LDA gives the (001) surface of orthorhombic NiGe (Pnma) (5.7 Å film) an average DOS within approximately ±0.2 eV of the Fermi level of 0.549 states/eV per atom.

GGA-PBEsol predicts that a (11-20)-oriented film of PdAu (about 7 Å thick ({110} on the underlying cubic axes), with Ni for the outermost Pd) has an average DOS within approximately ±0.2 eV of the Fermi level of 0.935 states/eV per atom, a spin polarization near the Fermi level of -58.25 % and a maximum local spin moment of 0.837 μ_B.